Simulation summary

1. defect chalcopyrite ZnGa2S4 (space group I-4): r2SCAN hole mass (harmonic mean over directions) 0.489 m_e